DFT results

With r2SCAN meta-GGA, we obtain for Ca4Y3S8 (space group C2/m) an avg. Bader charge (Ca) of 1.49 e, an avg. Bader charge (Y) of 1.96 e and an avg. Bader charge (S) of -1.48 e.

Calculations on Y₂Pd₂Ag₃ (space group C2/m) with r2SCAN meta-GGA yield an avg. Bader charge (Y) of 1.72 e, an avg. Bader charge (Pd) of -1.15 e and an avg. Bader charge (Ag) of -0.38 e.

With r²SCAN+rVV10, we obtain for AlHS (space group Pnnm) an avg. Bader charge (Al) of 2.31 e, an avg. Bader charge (H) of -0.72 e and an avg. Bader charge (S) of -1.60 e.

Calculations on ScRh3C (space group Pm-3m) with r2SCAN meta-GGA yield an avg. Bader charge (Sc) of 1.68 e, an avg. Bader charge (Rh) of -0.30 e and an avg. Bader charge (C) of -0.77 e.

Calculations on EuFe₂(SeO₃)₄ (space group P2/m) with r²SCAN+U yield an avg. Bader charge (Eu) of 2.01 e, an avg. Bader charge (Fe) of 1.89 e, an avg. Bader charge (Se) of 2.08 e and an avg. Bader charge (O) of -1.18 e.

With r2SCAN meta-GGA, we obtain for BaMg₃Pd₂ (space group Cmcm) an avg. Bader charge (Ba) of 1.07 e, an avg. Bader charge (Mg) of 1.24 e and an avg. Bader charge (Pd) of -2.39 e.

Calculations on Cs₂Ni₂RhS₄ (space group Fmmm) with r²SCAN+rVV10 yield an avg. Bader charge (Cs) of 0.79 e, an avg. Bader charge (Ni) of 0.51 e, an avg. Bader charge (Rh) of 0.29 e and an avg. Bader charge (S) of -0.72 e.

With r²SCAN+rVV10, we obtain for KAuCl3 (space group P21/c) an avg. Bader charge (K) of 0.88 e, an avg. Bader charge (Au) of 0.61 e and an avg. Bader charge (Cl) of -0.50 e.

With r2SCAN meta-GGA, we obtain for LaPd₆Sb₃ (space group P1) an avg. Bader charge (La) of 1.63 e, an avg. Bader charge (Pd) of -0.39 e and an avg. Bader charge (Sb) of 0.25 e.

With r2SCAN meta-GGA, we obtain for Sc₅Co₂In₄ (space group Pbam) an avg. Bader charge (Sc) of 1.40 e, an avg. Bader charge (Co) of -1.42 e and an avg. Bader charge (In) of -1.04 e.

With r2SCAN meta-GGA, we obtain for Ca₂Pd₃AgGe₄ (space group P4̄m2) an avg. Bader charge (Ca) of 1.44 e, an avg. Bader charge (Pd) of -0.78 e, an avg. Bader charge (Ag) of -0.32 e and an avg. Bader charge (Ge) of -0.06 e.

With r2SCAN meta-GGA, we obtain for LaAg₂Sn₂ (space group C2/m) an avg. Bader charge (La) of 1.49 e, an avg. Bader charge (Ag) of -0.37 e and an avg. Bader charge (Sn) of -0.37 e.